Calculated properties

We ran r²SCAN on filled skutterudite SrPt4Ge12 and found that its bulk modulus K is 111 GPa.
We ran r²SCAN on monoclinic Zr2Nb4Al3C3 [#15] and found that its bulk modulus K is 166 GPa.
When cubic Mn2CrGe [#216] is calculated with r²SCAN, the bulk modulus K is 96 GPa.
We ran r2SCAN+rVV10 on monoclinic Al2SnOCl6 [#14] and found that its bulk modulus K is 12 GPa.
When rhombohedral BaSrZnAl [#160] is calculated with r2SCAN+rVV10, the bulk modulus K is 17 GPa.
When monoclinic Cu2MoO5 [#12] is calculated with r²SCAN, the bulk modulus K is 64 GPa.
When tetragonal CaY2Mg3 [#123] is calculated with r²SCAN, the bulk modulus K is 37 GPa.
We ran r²SCAN on tetragonal CoPt [#129] and found that its bulk modulus K is 240 GPa.